Relaxed structures from a DFT study of the Si vacancy at the Frank partial of vacancy type in Si (Fd-3m)

They can include metastable forms and reference structures, such as a clean host or a free molecule. Learned potentials proposed many of the starting structures, and made any amorphous part.

The defect in the dipole's cell (Si615, charge -1, net moment 1 μB), relaxed in r2SCAN:
615
Lattice="21.269 -20.057 -2.2998 19.0102 20.057 1.6686 0 0 15.3992" pbc="T T T"
Si 34.018 -6.045 -0.575
Si 34.024 -3.65 -0.597
Si 36.259 -2.787 -0.607
Si 31.837 -7.042 -0.547
Si 29.602 -3.176 -0.548
Si 22.973 -13.38 -0.356
Si 23.008 -11.027 -0.363
Si 29.695 -10.59 -0.442
Si 25.236 -10.151 -0.392
Si 25.274 -7.79 -0.394
Si 20.729 -7.287 -0.357
Si 27.458 -6.779 -0.431
Si 20.734 -4.978 -0.356
Si 27.496 -4.401 -0.417
Si 22.933 -4.195 -0.364
Si 18.623 -1.132 -0.388
Si 18.408 -17.278 -0.327
Si 20.684 -16.523 -0.337
Si 20.716 -14.172 -0.335
Si 16.161 -13.324 -0.293
Si 16.182 -10.96 -0.288
Si 18.464 -10.337 -0.325
Si 18.489 -8.017 -0.335
Si 14.012 -6.877 -0.292
Si 14.037 -4.542 -0.331
Si 16.346 -4.163 -0.35
Si 22.801 -1.911 -0.314
Si 24.916 -1.086 -0.28
Si 11.746 -9.716 -0.19
Si 11.722 -7.327 -0.16
Si 24.919 1.179 -0.2
Si 7.347 -6.055 -0.081
Si 7.382 -3.635 -0.038
Si 9.653 -2.887 -0.044
Si 0.551 0.395 0.03
Si 27.2 1.341 0.031
Si 2.801 -0.376 0.051
Si 7.305 0.441 0.138
Si 9.545 -0.346 0.249
Si 32.97 -0.435 1.243
Si 30.745 0.341 1.165
Si 32.903 -2.873 1.337
Si 13.189 -1.364 1.269
Si 39.687 -0.376 1.321
Si 37.44 0.394 1.304
Si 30.711 -6.335 1.399
Si 30.736 -3.918 1.368
Si 15.468 -1.138 1.419
Si 30.593 2.892 1.396
Si 32.859 3.647 1.385
Si 32.897 6.068 1.419
Si 26.349 -13.251 1.542
Si 26.377 -10.874 1.529
Si 28.557 -9.872 1.49
Si 28.594 -7.482 1.483
Si 24.111 -7.127 1.54
Si 26.305 -3.841 1.532
Si 15.474 1.128 1.498
Si 28.538 7.351 1.494
Si 28.508 9.738 1.524
Si 21.835 -17.285 1.587
Si 24.096 -16.487 1.577
Si 17.295 -14.126 1.625
Si 24.119 -14.123 1.567
Si 19.572 -13.422 1.597
Si 19.605 -11.082 1.596
Si 21.859 -10.311 1.568
Si 15.093 -10.095 1.645
Si 21.885 -7.977 1.565
Si 15.097 -7.749 1.629
Si 17.387 -7.238 1.593
Si 17.417 -4.94 1.579
Si 24.119 -4.798 1.553
Si 19.636 -4.22 1.571
Si 12.964 -3.651 1.593
Si 19.628 -1.913 1.551
Si 21.773 -1.143 1.605
Si 21.739 1.158 1.646
Si 17.592 1.945 1.554
Si 23.935 4.191 1.643
Si 26.236 4.568 1.642
Si 26.25 6.903 1.611
Si 21.774 8.036 1.637
Si 21.785 10.357 1.644
Si 24.066 10.983 1.614
Si 24.08 13.345 1.627
Si 12.82 -10.649 1.719
Si 26.089 -1.546 1.675
Si 23.884 1.919 1.707
Si 17.352 4.22 1.668
Si 12.765 4.417 1.737
Si 19.546 5 1.654
Si 19.536 7.308 1.666
Si 14.978 7.805 1.713
Si 15.006 10.165 1.719
Si 17.234 11.044 1.688
Si 17.262 13.397 1.69
Si 19.518 14.191 1.667
Si 19.546 16.541 1.677
Si 21.82 17.297 1.667
Si 8.404 -6.997 1.829
Si 10.649 -6.369 1.79
Si 10.658 -3.949 1.838
Si 12.788 6.796 1.755
Si 10.546 10.607 1.773
Si 3.962 -3.546 1.916
Si 6.236 -2.801 1.905
Si 10.683 3.146 1.935
Si 6.213 3.664 1.941
Si 6.222 6.059 1.915
Si 8.401 7.061 1.882
Si 6.183 -0.387 2.036
Si 3.942 0.409 1.989
Si 3.975 2.804 1.952
Si 27.694 0.156 2.066
Si 10.575 0.679 2.232
Si 29.705 -0.675 3.018
Si 12.631 -0.108 3.138
Si 36.267 -2.789 3.248
Si 36.305 -0.394 3.223
Si 34.072 0.4 3.187
Si 31.85 -7.063 3.318
Si 34.024 -6.05 3.278
Si 34.035 -3.655 3.263
Si 29.582 -3.142 3.269
Si 34.003 2.815 3.295
Si 36.273 3.566 3.278
Si 29.697 -10.594 3.408
Si 27.462 -6.786 3.422
Si 27.495 -4.407 3.436
Si 16.459 -1.898 3.369
Si 14.268 1.585 3.43
Si 29.599 3.968 3.356
Si 29.604 6.389 3.397
Si 31.847 7.018 3.36
Si 18.406 -17.279 3.533
Si 20.683 -16.524 3.518
Si 20.715 -14.173 3.52
Si 22.973 -13.382 3.496
Si 23.008 -11.029 3.49
Si 18.461 -10.341 3.526
Si 25.237 -10.154 3.46
Si 18.484 -8.022 3.516
Si 25.273 -7.794 3.458
Si 20.723 -7.294 3.494
Si 20.723 -4.986 3.495
Si 14.031 -4.546 3.521
Si 16.337 -4.168 3.503
Si 22.922 -4.207 3.485
Si 22.762 -1.925 3.544
Si 18.602 -1.134 3.464
Si 18.554 1.167 3.507
Si 25.158 7.782 3.534
Si 25.157 10.125 3.53
Si 27.432 10.671 3.466
Si 16.158 -13.326 3.559
Si 16.179 -10.963 3.563
Si 14.008 -6.881 3.56
Si 24.871 -1.102 3.591
Si 20.695 1.939 3.555
Si 27.294 3.683 3.58
Si 13.968 3.863 3.635
Si 20.638 4.244 3.576
Si 16.153 4.813 3.604
Si 22.85 4.97 3.561
Si 16.148 7.142 3.627
Si 22.871 7.267 3.562
Si 18.372 7.993 3.598
Si 18.386 10.327 3.606
Si 20.64 11.101 3.575
Si 13.89 13.264 3.646
Si 20.666 13.441 3.585
Si 16.118 14.138 3.62
Si 22.943 14.148 3.56
Si 16.137 16.502 3.617
Si 18.395 17.303 3.607
Si 11.744 -9.718 3.662
Si 11.718 -7.329 3.691
Si 24.84 1.164 3.677
Si 11.651 7.494 3.693
Si 11.685 9.886 3.692
Si 13.865 10.886 3.651
Si 7.348 -6.054 3.771
Si 7.383 -3.635 3.813
Si 9.655 -2.886 3.806
Si 9.544 6.326 3.804
Si 2.802 -0.377 3.905
Si 0.551 0.394 3.888
Si 27.108 1.397 3.933
Si 7.352 2.878 3.868
Si 9.536 3.894 3.854
Si 7.307 0.441 3.984
Si 9.546 -0.347 4.096
Si 30.703 0.356 4.996
Si 13.191 -1.362 5.124
Si 32.939 -0.427 5.082
Si 30.704 -6.317 5.238
Si 30.717 -3.887 5.201
Si 32.894 -2.866 5.182
Si 39.676 -0.377 5.177
Si 37.423 0.393 5.167
Si 30.584 2.9 5.247
Si 32.854 3.648 5.238
Si 28.56 -9.877 5.339
Si 28.599 -7.489 5.332
Si 15.471 -1.138 5.281
Si 32.894 6.068 5.271
Si 28.533 7.349 5.345
Si 21.839 -17.285 5.438
Si 24.099 -16.487 5.427
Si 24.121 -14.123 5.418
Si 19.564 -13.427 5.45
Si 26.35 -13.252 5.392
Si 19.599 -11.087 5.448
Si 26.378 -10.875 5.38
Si 21.855 -10.315 5.42
Si 21.88 -7.981 5.416
Si 17.381 -7.243 5.444
Si 24.107 -7.132 5.39
Si 17.41 -4.945 5.43
Si 24.112 -4.803 5.401
Si 19.628 -4.224 5.423
Si 26.298 -3.847 5.383
Si 12.963 -3.65 5.445
Si 19.605 -1.918 5.403
Si 15.46 1.128 5.375
Si 17.573 1.947 5.449
Si 28.506 9.738 5.375
Si 17.283 -14.132 5.48
Si 15.087 -10.101 5.496
Si 15.092 -7.755 5.48
Si 26.06 -1.556 5.534
Si 21.745 -1.143 5.46
Si 21.681 1.157 5.5
Si 17.345 4.223 5.52
Si 23.918 4.203 5.486
Si 26.219 4.592 5.488
Si 19.538 5.005 5.502
Si 26.239 6.921 5.456
Si 19.532 7.313 5.518
Si 21.767 8.047 5.49
Si 21.782 10.365 5.495
Si 17.235 11.042 5.538
Si 24.063 10.993 5.46
Si 17.262 13.396 5.541
Si 24.079 13.351 5.475
Si 19.518 14.189 5.518
Si 19.545 16.54 5.529
Si 21.82 17.295 5.519
Si 12.814 -10.656 5.57
Si 10.648 -6.372 5.642
Si 23.811 1.933 5.556
Si 12.766 4.417 5.587
Si 12.787 6.798 5.606
Si 14.979 7.803 5.563
Si 15.006 10.165 5.57
Si 10.552 10.593 5.631
Si 8.404 -7.001 5.681
Si 10.658 -3.95 5.69
Si 8.402 7.058 5.731
Si 3.963 -3.548 5.767
Si 6.237 -2.801 5.755
Si 3.948 0.41 5.838
Si 3.976 2.804 5.801
Si 10.682 3.146 5.786
Si 6.214 3.664 5.79
Si 6.222 6.059 5.764
Si 6.188 -0.386 5.885
Si 27.659 0.149 5.931
Si 10.566 0.679 6.08
Si 29.673 -0.669 6.861
Si 12.615 -0.113 6.99
Si 34.015 -6.042 7.129
Si 34.017 -3.647 7.117
Si 29.568 -3.132 7.114
Si 36.253 -2.788 7.1
Si 36.265 -0.393 7.081
Si 34.01 0.393 7.056
Si 36.256 3.56 7.134
Si 31.833 -7.034 7.173
Si 16.469 -1.898 7.229
Si 33.977 2.809 7.157
Si 29.575 3.961 7.21
Si 29.592 6.381 7.249
Si 31.836 7.01 7.212
Si 22.973 -13.382 7.346
Si 23.007 -11.029 7.34
Si 29.696 -10.589 7.261
Si 25.236 -10.155 7.31
Si 25.272 -7.795 7.308
Si 20.718 -7.297 7.345
Si 27.463 -6.795 7.266
Si 20.72 -4.989 7.345
Si 27.499 -4.419 7.277
Si 22.919 -4.208 7.334
Si 18.615 -1.133 7.332
Si 14.24 1.585 7.292
Si 27.43 10.664 7.319
Si 18.407 -17.28 7.379
Si 20.683 -16.525 7.365
Si 20.716 -14.174 7.369
Si 16.139 -13.339 7.413
Si 16.168 -10.975 7.414
Si 18.452 -10.348 7.378
Si 18.478 -8.028 7.367
Si 14.005 -6.885 7.411
Si 14.032 -4.548 7.373
Si 16.339 -4.168 7.357
Si 22.739 -1.929 7.393
Si 24.834 -1.088 7.435
Si 18.588 1.168 7.386
Si 27.263 3.714 7.424
Si 20.625 4.244 7.423
Si 22.827 4.975 7.402
Si 22.863 7.272 7.412
Si 25.144 7.799 7.377
Si 25.15 10.136 7.376
Si 20.64 11.102 7.429
Si 20.666 13.441 7.437
Si 22.944 14.146 7.412
Si 11.737 -9.728 7.514
Si 11.716 -7.336 7.543
Si 24.779 1.181 7.503
Si 20.737 1.94 7.455
Si 13.968 3.867 7.488
Si 16.156 4.817 7.46
Si 16.147 7.144 7.48
Si 11.652 7.493 7.548
Si 18.372 7.995 7.452
Si 18.387 10.328 7.458
Si 13.866 10.886 7.504
Si 13.89 13.264 7.502
Si 16.117 14.138 7.473
Si 16.136 16.502 7.474
Si 18.394 17.302 7.46
Si 7.347 -6.054 7.621
Si 11.685 9.884 7.552
Si 7.382 -3.635 7.662
Si 9.654 -2.886 7.657
Si 0.556 0.394 7.733
Si 7.352 2.879 7.718
Si 9.535 3.895 7.705
Si 9.543 6.327 7.656
Si 2.806 -0.378 7.751
Si 7.306 0.441 7.836
Si 27.037 1.436 7.766
Si 9.543 -0.347 7.947
Si 30.593 0.345 8.885
Si 32.873 -2.863 9.043
Si 13.183 -1.365 8.973
Si 32.864 -0.43 8.962
Si 39.68 -0.377 9.016
Si 37.429 0.392 9.003
Si 30.687 -6.286 9.101
Si 30.678 -3.841 9.078
Si 15.462 -1.137 9.129
Si 30.529 2.857 9.103
Si 32.812 3.629 9.097
Si 32.87 6.045 9.124
Si 26.35 -13.251 9.242
Si 26.378 -10.873 9.23
Si 28.558 -9.87 9.192
Si 28.593 -7.478 9.188
Si 24.107 -7.13 9.24
Si 24.119 -4.801 9.247
Si 26.306 -3.869 9.22
Si 15.452 1.129 9.224
Si 28.517 7.327 9.202
Si 28.503 9.722 9.229
Si 21.838 -17.285 9.286
Si 24.099 -16.486 9.276
Si 17.287 -14.132 9.325
Si 24.121 -14.123 9.267
Si 19.566 -13.425 9.297
Si 19.601 -11.085 9.296
Si 21.855 -10.312 9.269
Si 15.058 -10.133 9.346
Si 21.883 -7.978 9.264
Si 15.078 -7.777 9.33
Si 17.373 -7.253 9.295
Si 17.413 -4.95 9.283
Si 19.636 -4.221 9.277
Si 12.961 -3.653 9.295
Si 19.633 -1.914 9.269
Si 26.085 -1.583 9.319
Si 21.78 -1.136 9.335
Si 17.565 1.948 9.302
Si 23.9 4.196 9.311
Si 26.182 4.635 9.326
Si 26.219 6.951 9.297
Si 21.77 8.043 9.348
Si 21.783 10.362 9.349
Si 24.064 10.986 9.317
Si 24.08 13.346 9.329
Si 12.776 -10.71 9.418
Si 21.783 1.165 9.394
Si 17.352 4.225 9.375
Si 12.765 4.417 9.44
Si 19.548 5.005 9.363
Si 19.533 7.312 9.372
Si 14.979 7.805 9.415
Si 15.008 10.165 9.422
Si 17.236 11.043 9.39
Si 17.264 13.396 9.392
Si 19.52 14.189 9.369
Si 19.548 16.54 9.38
Si 21.822 17.295 9.369
Si 8.402 -7.001 9.529
Si 10.647 -6.372 9.491
Si 10.656 -3.951 9.539
Si 23.947 1.919 9.491
Si 12.789 6.795 9.458
Si 10.544 10.612 9.483
Si 3.963 -3.548 9.618
Si 6.236 -2.801 9.605
Si 10.681 3.146 9.636
Si 6.214 3.664 9.641
Si 6.223 6.06 9.615
Si 8.402 7.061 9.583
Si 6.185 -0.386 9.735
Si 3.946 0.41 9.688
Si 3.977 2.804 9.651
Si 27.403 0.285 9.853
Si 10.566 0.679 9.93
Si 29.463 -0.523 10.819
Si 12.613 -0.114 10.841
Si 36.254 -2.787 10.944
Si 36.277 -0.393 10.911
Si 34.034 0.396 10.882
Si 31.837 -7.043 11.01
Si 34.016 -6.043 10.976
Si 34.019 -3.647 10.964
Si 29.502 -3.054 10.988
Si 33.982 2.807 10.995
Si 36.257 3.561 10.977
Si 29.696 -10.59 11.109
Si 27.457 -6.781 11.122
Si 27.481 -4.403 11.143
Si 16.461 -1.899 11.073
Si 14.239 1.584 11.143
Si 29.372 3.752 11.07
Si 29.49 6.249 11.102
Si 31.759 6.929 11.061
Si 18.407 -17.279 11.224
Si 20.683 -16.524 11.213
Si 20.716 -14.173 11.216
Si 22.974 -13.381 11.195
Si 23.008 -11.028 11.188
Si 18.463 -10.331 11.224
Si 25.237 -10.152 11.16
Si 18.499 -8.006 11.214
Si 25.272 -7.792 11.158
Si 20.744 -7.259 11.193
Si 20.77 -4.939 11.192
Si 14.03 -4.55 11.22
Si 16.338 -4.169 11.204
Si 22.981 -4.124 11.184
Si 18.605 -1.134 11.175
Si 18.586 1.166 11.228
Si 25.535 1.444 11.183
Si 26.977 3.501 11.237
Si 25.153 7.784 11.247
Si 25.153 10.125 11.237
Si 27.43 10.666 11.167
Si 16.144 -13.332 11.253
Si 16.177 -10.966 11.26
Si 14.004 -6.887 11.259
Si 22.891 -1.814 11.252
Si 25.032 -0.935 11.289
Si 20.737 1.934 11.291
Si 13.967 3.865 11.339
Si 20.651 4.241 11.28
Si 16.155 4.817 11.31
Si 22.866 4.96 11.266
Si 16.147 7.145 11.331
Si 22.869 7.26 11.269
Si 18.372 7.995 11.303
Si 18.388 10.328 11.309
Si 20.641 11.101 11.281
Si 13.888 13.266 11.348
Si 20.667 13.44 11.288
Si 16.117 14.139 11.32
Si 22.945 14.145 11.263
Si 16.135 16.503 11.32
Si 18.394 17.303 11.307
Si 11.736 -9.732 11.358
Si 11.715 -7.338 11.389
Si 11.651 7.494 11.395
Si 11.685 9.886 11.395
Si 13.865 10.888 11.352
Si 7.347 -6.055 11.47
Si 7.382 -3.635 11.512
Si 9.653 -2.887 11.506
Si 9.543 6.326 11.505
Si 2.803 -0.377 11.601
Si 0.552 0.394 11.581
Si 7.352 2.878 11.569
Si 9.535 3.895 11.555
Si 7.304 0.441 11.686
Si 9.542 -0.347 11.796
Si 13.183 -1.367 12.822
Si 32.92 -0.418 12.787
Si 30.63 0.333 12.767
Si 37.425 0.393 12.847
Si 30.694 -6.296 12.928
Si 30.696 -3.857 12.888
Si 32.885 -2.851 12.882
Si 39.677 -0.376 12.865
Si 32.806 3.622 12.926
Si 28.558 -9.87 13.039
Si 28.594 -7.479 13.033
Si 15.462 -1.139 12.977
Si 30.519 2.841 12.961
Si 32.875 6.043 12.966
Si 28.523 7.325 13.042
Si 21.838 -17.285 13.135
Si 24.098 -16.486 13.126
Si 24.121 -14.123 13.116
Si 19.567 -13.422 13.144
Si 26.35 -13.251 13.092
Si 19.603 -11.081 13.143
Si 26.378 -10.873 13.079
Si 21.858 -10.307 13.116
Si 21.889 -7.971 13.113
Si 17.391 -7.234 13.141
Si 24.113 -7.116 13.088
Si 17.428 -4.935 13.126
Si 24.13 -4.783 13.104
Si 19.65 -4.211 13.117
Si 26.299 -3.803 13.082
Si 12.961 -3.655 13.143
Si 19.646 -1.905 13.097
Si 15.452 1.126 13.071
Si 21.914 1.164 13.142
Si 17.565 1.946 13.142
Si 24.131 1.878 13.125
Si 28.501 9.72 13.07
Si 17.287 -14.13 13.17
Si 15.092 -10.095 13.193
Si 15.1 -7.749 13.177
Si 26.192 -1.49 13.235
Si 21.795 -1.133 13.154
Si 17.355 4.224 13.221
Si 23.927 4.161 13.194
Si 26.211 4.561 13.205
Si 19.554 5.004 13.207
Si 26.24 6.894 13.16
Si 19.535 7.311 13.222
Si 21.772 8.04 13.197
Si 21.785 10.359 13.199
Si 17.234 11.044 13.239
Si 24.065 10.985 13.17
Si 24.08 13.346 13.18
Si 17.262 13.397 13.241
Si 19.518 14.19 13.218
Si 19.546 16.541 13.228
Si 21.821 17.296 13.218
Si 12.819 -10.653 13.266
Si 10.647 -6.374 13.339
Si 12.764 4.419 13.288
Si 12.787 6.798 13.306
Si 14.977 7.806 13.264
Si 15.006 10.167 13.27
Si 10.546 10.606 13.326
Si 8.402 -7.004 13.377
Si 10.656 -3.953 13.388
Si 8.401 7.061 13.432
Si 3.963 -3.547 13.467
Si 6.236 -2.801 13.455
Si 27.875 0.166 13.536
Si 3.946 0.41 13.538
Si 3.977 2.804 13.501
Si 10.681 3.147 13.486
Si 6.214 3.664 13.49
Si 6.222 6.059 13.464
Si 6.186 -0.386 13.586
Si 10.564 0.679 13.779
Si 29.713 -0.753 14.667
Si 12.611 -0.115 14.688
Si 34.059 0.392 14.727
Si 36.298 -0.392 14.769
Si 33.983 2.807 14.834
Si 36.258 3.562 14.821
Si 16.476 -1.894 14.916
Si 29.588 3.966 14.912
Si 29.601 6.383 14.948
Si 31.843 7.013 14.907
Si 18.645 1.169 15.033
Si 14.235 1.584 14.986
Si 27.43 10.662 15.013
Si 20.814 1.932 15.061
Si 27.292 3.649 15.129
Si 20.644 4.233 15.127
Si 22.852 4.944 15.116
Si 22.878 7.247 15.109
Si 25.161 7.769 15.089
Si 25.156 10.115 15.083
Si 20.64 11.102 15.128
Si 20.666 13.441 15.136
Si 22.944 14.147 15.112
Si 13.968 3.866 15.185
Si 16.156 4.818 15.156
Si 16.146 7.145 15.179
Si 11.651 7.494 15.244
Si 18.371 7.996 15.15
Si 11.684 9.886 15.243
Si 18.387 10.329 15.157
Si 13.864 10.887 15.201
Si 13.888 13.265 15.196
Si 16.116 14.139 15.169
Si 16.134 16.503 15.166
Si 18.393 17.303 15.155
Si 7.351 2.878 15.418
Si 9.534 3.894 15.405
Si 9.543 6.326 15.355
